We ran r2SCAN+rVV10 on La6Ir2Te3Se(100) surface in C2/m (terminated by La over TeSe) and found that its work function is 2.5 eV.

When LaTi2Ir2(101) surface in I4/mmm (terminated by a half-occupied layer of La over Ti) is calculated with r²SCAN, the work function is 2.9 eV.

We ran r²SCAN on ZrNiGa2(110) surface in I4mm (terminated by a half-occupied layer of Ni2Ga4 over Zr) and found that its work function is 4.6 eV.

We ran r²SCAN on Mn3Co4Al(114) surface in I4/mmm (terminated by Mn3Co4Al over Mn3Co4Al) and found that its work function is 4.5 eV.

We ran r²SCAN on the (100) surface of Zr3Zn in Pm-3n (ending in half a plane of Zr over Zr2Zn) and found that its work function is 3.5 eV.

We ran r²SCAN on Pt7Zn12(100) surface in Pbam (terminated by Zn over 2 Zn) and found that its work function is 4.2 eV.

We ran r²SCAN on trinickel phosphide(101) surface in I-4 (terminated by a half-occupied layer of Ni over P and Ni) and found that its work function is 4.9 eV.

We ran r²SCAN on AgCu3F6(201) surface in C2/m (terminated by 3 F over AgCu3) and found that its work function is 4.6 eV.

We ran r²SCAN on ThCr2Si2-type BaNi2As2(103) surface (terminated by Ni over As) and found that its work function is 3.6 eV.

We ran r²SCAN on Y3Au2(100) surface in P4/mbm (terminated by Au over Y) and found that its work function is 3.2 eV.

When the (100) surface of PrRh3B in Pm-3m (ending in Rh2B over PrRh) is calculated with r²SCAN, the work function is 5.2 eV.

When Sr4Ca3Mg(001) surface in P4/mmm (terminated by Ca over Sr, Ca, Sr and Ca) is calculated with r²SCAN, the work function is 2.7 eV.